Simulation summary

compound  case  method  average bond length l_av of Gd [Å]
In-Gd co-doped wurtzite AlN with 16.7% In and 16.7% Gd on the cation sites  stress-free, Al32In8Gd8N48 SQS supercell, one configuration  r2SCAN+rVV10  2.246